formula, symmetry, case, functional, remark, result
TaN, P-62m, Li in an interstitial position (Li_i), r²SCAN, -, Bader charge of Li 0.76 e; magnetic moment of Li 0 μB; relaxation volume 7.1 Å³; shortest Li-N distance 1.63 Å; shortest Li-Ta distance 1.96 Å
wurtzite AlN, -, "Hf–vacancy defect pair (Hf_Al–V_N), charge +1, spin 1/2, about Cs symmetry, nucleus: N with 4 Al at 1.88 to 1.91 Å, 3.57 Å from the atom with the most spin, mean of 2 alike", r2SCAN on HSE06 geometries, in a test radical the isotropic part was over 25% off the all-electron value, isotropic ¹⁴N hyperfine coupling a 6.05 MHz; axial ¹⁴N hyperfine coupling b (A∥ = a + 2b) 0.78 MHz
amorphous Ga-Zn oxide (Ga:Zn = 1:5), -, "Ga atom (bonded to 4 O; 2.66 Å from the defect) at an O vacancy holding two H (charge 0; as two H on metals; the missing O was bonded to 1 Ga and 3 Zn; nearest metals Zn at 1.6 Å, Ga at 2.0 Å, Zn at 2.2 Å, Zn at 2.3 Å and Ga at 3.3 Å)", HSE06 on r2SCAN geometries, such values missed their lab check; a learned potential made the glass, quadrupole coupling C_Q of ⁷¹Ga 15.2 MHz
a-InZnO (In:Zn = 5:1), -, "O atom (bonded to 3 In and 1 Zn; 3.40 Å from the defect) at an O vacancy holding two H (charge +2; as one H on metal and a hydroxyl; the missing O was bonded to 3 In; nearest metals In at 1.9 Å, In at 2.2 Å, In at 2.7 Å, In at 3.1 Å and In at 3.3 Å)", HSE06 on r2SCAN geometries, such values missed their lab check; a learned potential made the glass, quadrupole coupling C_Q of ¹⁷O -2.28 MHz
"F-modified a-InGaZnO4 (O → 2 F, 0.9 per nm²), initially bare", -, "recoil ejection of GaF from the surface, kick along the outward normal to the group GaF as a whole with ligands that it shared with its neighbours, which has 3 Ga-O, 1 Ga-F and 1 F-In bonds to the surface and whose Ga lies 1.48 Å below the highest atom, 1.16 nm² cell at 0 K", r2SCAN molecular dynamics, not checked against measurements; a learned potential made the glass, outward kinetic energy left to the GaFO once it has escaped (estimated after a recoil of 17.18 eV) 0.74 eV; outward kinetic energy left to the GaFO once it has escaped (estimated after a recoil of 20.26 eV) 5.49 eV
β-Ga2O3, C2/m, "vanadium (V, which isn't a vacancy) on Ga's site, in its lowest form at each charge", DD-r2SCAN, the supercell may bias an open shell's anisotropy; not checked against measurements, lowest principal value of the elastic dipole (positive if it expands the crystal) (charge 0) 1.9 eV; middle principal value of the elastic dipole (positive if it expands the crystal) (charge 0) 2.5 eV; highest principal value of the elastic dipole (positive if it expands the crystal) (charge 0) 3.0 eV
amorphous GeSe, -, "reaction Ge-Ge + NH3 → Ge-NH2 + H-Ge of one molecule with one Ge-Ge bond, at one 2.64 Å bond picked as typical, with the attacked Ge bonded to 2 Se and 1 Ge, and the leaving Ge to 2 Se and 2 Ge at angles of 109°, 111° and 131° to the bond", r2SCAN on r2SCAN+rVV10 geometries, the same calculation in r2SCAN+rVV10 missed its lab check on reaction energies; a learned potential made the glass; other bonds change too; includes a lasting rearrangement of the glass, "reaction energy (from the free gas and the empty glass, negative if favourable) 2.17 eV"
interstitial H near the interface of amorphous SiO2 on β-Ga2O3(-201), -, "5.2 Å into the β-Ga2O3 from interface 2, bonded to 1 O at charge +1, bonded to 2 Ga at charge -1", TASK, "one site in one model; one charge is only metastable; the H stays a proton, with its electrons on the stack's own atoms; its depth differs with its charge; the same calculation in HSE06 missed its lab check", transition level above valence band of β-Ga2O3 (+1/0) 4.27 eV
Ge, Fd-3m, "ordered substitutional alloy with C occupying 1/16 of the Ge sites, cell formula Ge15C, SG F-43m, charge 0, shear plane (111), shear direction [11-2], other σ_ij = 0", HSE06 on r2SCAN geometries, on a coarse k-mesh that may miss the band edges, "band gap (from the highest filled to the lowest empty level, so zero if the guest adds carriers, at r2SCAN's highest stress) 0.00 eV"
As_2O≡Ga• centre near the interface of Al2O3 on cation-terminated In0.5Ga0.5As(001), -, "0.5 Å into the In0.5Ga0.5As from interface 1, the upper cation-terminated (001) face of In0.5Ga0.5As against Al2O3, total charge 0, reaction: among the atoms of Ga• + HCl, a step that breaks As-In, In-O, O-Al and Cl-H and forms In-O, In-Cl, Ga-H and Al-O", r2SCAN+rVV10, one path at one site in one model; an end point may not be fully relaxed; the reactants have a lower arrangement; not checked against measurements, reaction energy (final less initial state) -0.37 eV
gas-phase dissociative electron attachment e⁻ + SbMe2(NiPr2) → SbMe(NiPr2) + CH3⁻, -, -, PBE0-D3(BJ)//ωB97X-D3(BJ), not checked against measurements, thermochemical threshold energy at 0 K 2.47 eV
Ru2Al3, I4/mmm, "free-standing 0.63 nm diameter [100] nanowire, 7 atoms per repeat, as Al4Ru3, 300 K, current along the wire", r²SCAN, "not checked against measurements; magnetic here, unlike the bulk, perhaps spuriously; its moments gain little, and may vanish with more k-points", ballistic conductance 3.68 G₀; ballistic conductance per cross-sectional area 0.928 ×10¹⁵ S/m²; ratio to the bulk's ballistic conductance per area 1.90; ratio to the bulk's conductivity (at the same constant relaxation time) 1.11; share of the ballistic conductance in the majority spin channel 43 %
"In-Ga-Zn oxide (amorphous, 5:1:6 metal atomic ratio)", -, "O atom (bonded to 1 In and 3 Zn; 3.55 Å from the defect) at an O vacancy (charge +2; the missing O was bonded to 3 In; nearest metals In at 2.1 Å, In at 2.3 Å, In at 2.4 Å, In at 3.0 Å and In at 3.2 Å)", r²SCAN, such values missed their lab check; a learned potential made the glass, quadrupole coupling C_Q of ¹⁷O -2.45 MHz; field-gradient asymmetry η 0.45
β-Si3N4, P63/m, "Ti–vacancy defect pair (Ti_Si–V_N), N site type: 3 × Si at mean 1.73 Å, spin polarization 1 μB at q = 0 and 0 μB at q = -1", HISS + one-dimensional multiphonon theory with HSE06 coupling, "a lower electronic state was found; other routes probably dominate; such values missed their lab check badly, and real capture can be far faster", direct multiphonon capture cross-section at 300 K (electron capture at charge 0) 8.1e-24 cm²
monoclinic HfO2, P21/c, "Ta–N defect pair (Ta_Hf–N_i), charge +1, spin 1/2, about C1 symmetry, nucleus: N with 1 O at 1.34 Å, 1 Ta at 2.10 Å and 2 Hf at 2.20 to 2.44 Å, part of the defect and with the most spin", PBEsol on HSE06 geometries, this charge is never the stable one, isotropic ¹⁴N hyperfine coupling a 9.84 MHz; axial ¹⁴N hyperfine coupling b (A∥ = a + 2b) 24.9 MHz; quadrupole coupling eQVzz/h of ¹⁴N -4.38 MHz; net spin on the atom (in its Voronoi cell) 0.475 electrons
initial complex of NiCl2 with Al(C2H5)3 on the gas-phase ligand-exchange pathway to Ni(C2H5)Cl + Al(C2H5)2Cl, -, total spin 1, r2SCAN-D4//ωB97X-D3(BJ), not checked against measurements, enthalpy at 298 K relative to the separated reactants -41.7 kJ/mol